HfO2 (Pca21), Ta on Hf's site next to Zr on Hf's site, charge -1, spin 1, about C1 symmetry, nucleus: Zr with 7 O at 2.06 to 2.32 Å, part of the defect, 3.34 Å from the atom with the most spin
functional: PBEsol on HSE06 geometries
remark: hardly checked against measurements for such a metal; the isotropic part is numerically unsure by about 3 MHz; the electron may be partly the host's own; the isotropic part lacks core polarization
isotropic ⁹¹Zr hyperfine coupling a: 7.56 MHz